## gaseous AuCl2, name: gold dichloride
ωB97X-D3(BJ) results
harmonic wavenumber (mode 1 of 4 in ascending order): 51 cm-1
harmonic wavenumber (mode 2 of 4 in ascending order): 52 cm-1
harmonic wavenumber (mode 3 of 4 in ascending order): 388 cm-1
harmonic wavenumber (mode 4 of 4 in ascending order): 426 cm-1

## alpha-cristobalite SiO2 (101) surface carrying 4.9 × 10¹⁴ NH2/cm², band of the rock of CH3 bonded to C (mixed with the rock of CH2 bonded to C and N; the 4th highest in wavenumber of 4 such; 2 modes per cell) at the reacting site after the step N-H* + Hf(NEtMe)4 → N-Hf(NEtMe)3* + HNEtMe, cell area 1.6 nm²
GGA-PBEsol results
remark: such values missed their lab check in r2SCAN+rVV10; one of several forms of this termination; the product may have lower forms
harmonic wavenumber (intensity-weighted mean): 762 cm-1